{"compound": "Si(100)-(2×1), with one H on each dimer atom", "system": "etch step (*Si)2(*SiH)SiH + HF(g) → (*Si)2SiHF + *SiH2 (HF breaking the Si-Si dimer bond), 1.18 nm² cell", "method": "ωB97M-V//r2SCAN+rVV10", "remark": "not checked against measurements", "adsorption energy before reaction (negative if bound) [eV]": -0.21, "product energy with respect to the separated reactants [eV]": -1.29}
{"compound": "clean (10-10)-oriented β-Si3N4 surface", "system": "etch step CH3Cl(g) → CH3 (on 1 N) + Cl (on 1 Si), with the surface's N-Si parted (CH3Cl breaking its C-Cl bond), cell area 1.32 nm²", "method": "HSE06-D3(BJ)//r2SCAN+rVV10", "remark": "not checked against measurements", "reactant adsorption energy (negative if bound) [eV]": -1.26, "energy of reaction (infinitely separated reactants to product) [eV]": -4.31}
{"compound": "a-SiO2 with 4.1 Si-CH3 groups/nm²", "system": "etch step (*O)3Si(CH3) + H2O(g) → (*O)2Si(CH3)(OH) + *OH (H2O breaking the Si-O back bond), surface Si with pre-reaction bonds to O of 1.61, 1.64 and 1.66 Å and to C of 1.84 Å, of which the 1.66 Å one breaks, lateral cell area 1.45 nm²", "method": "HSE06-D3(BJ)//r2SCAN+rVV10 with a ωB97M-V cluster correction", "remark": "not checked against measurements; one patch of a glass that a learned potential made; one site of one small amorphous model", "reactant adsorption energy (negative if bound) [eV]": -0.39}
{"compound": "fluorinated wz-ZnO(10-10), 11.9 F nm⁻²", "system": "ligand transfer F* + Zn(C2H5)2 → C2H5* + ZnF(C2H5), which hands C2H5 to a top Zn atom (originally bonded to 4 F and 1 O), 1.34 nm² supercell", "method": "RPBE//r2SCAN+rVV10", "remark": "not checked against measurements; its electronic state is in doubt; the surface is metastable, as it has a lower form", "adsorption energy before reaction (negative if bound) [eV]": 0.55}
{"compound": "clean, fully strained Si0.5Ge0.5(001)-2×1, lattice-matched in plane to Si (strain −2.0%)", "system": "reaction SiH2Cl2(g) → SiHCl2* + H* (dissociative adsorption) at the two atoms of one dimer (bare Si and bare Si), 2.36 nm² supercell", "method": "rev-vdW-DF2//r2SCAN+rVV10", "remark": "not checked against measurements; one random arrangement of the alloy", "adsorption energy before reaction (negative if bound) [eV]": -0.44, "E_rxn (product vs. separated reactants) [eV]": -2.06}
{"compound": "bare a-Al2O3", "system": "etch step HF(g) → F (on 1 Al) + H (on 1 O) (HF splitting its H-F bond, starting over Al and O), 1.11 nm² supercell", "method": "rev-vdW-DF2//r2SCAN+rVV10", "remark": "not checked against measurements; one patch of a glass that a learned potential made", "adsorption energy before reaction (negative if bound) [eV]": -0.90, "product energy with respect to the separated reactants [eV]": -2.41}
{"compound": "Ge(100)-(2×1) with 0.5 ML OH and 0.5 ML H, one of each per dimer, every OH on the same side of the dimer row", "system": "reaction O-H* + SiH2(NEt2)2 → O-SiH2(NEt2)* + HNEt2 (first ligand exchange), 1.28 nm² supercell", "method": "rev-vdW-DF2//r2SCAN+rVV10", "remark": "not checked against measurements", "adsorption energy before reaction (negative if bound) [eV]": -0.82, "reaction energy from separated reactants to separated products [eV]": -0.82, "ΔE_rxn from the separated reactants to the separated products, at the most favourable site found [eV]": -0.95, "energy of the adsorbed products relative to the separated reactants, before desorption [eV]": -1.19, "ΔE_des of the gaseous product [eV]": 0.37}
{"compound": "bilayer-stepped 4H-SiC(0001):H surface", "system": "reaction SiH4(g) + H* → SiH3* + H2(g) (exchange with a surface group; the molecule's Si atom gives one of its own H atoms to the leaving group, and takes the surface's) at a surface C atom at a step's edge, 2.62 nm² supercell", "method": "HSE06-D3(BJ)//r2SCAN+rVV10", "remark": "not checked against measurements", "adsorption energy before reaction (negative if bound) [eV]": -0.30, "reaction energy from separated reactants to separated products [eV]": 0.23, "energy of the adsorbed products relative to the separated reactants, before desorption [eV]": 0.19, "ΔE_des of the gaseous product [eV]": 0.04}